r²SCAN+rVV10 predicts that a free-standing (100) film of 8 cation layers cut from rock salt (Fm-3m) AlN (2×2 cell, with 2 H2O taken up on each face per 32 Å² cell) (remark: not checked against measurements; it may have no barrier to the lower form; only metastable) has a magnitude of the in-plane cation–anion polar displacement at the film center of 0.040 Å and a magnitude of the cation off-centring relative to the anions, perpendicular to the surface, at the centre of the film of 0.000 Å.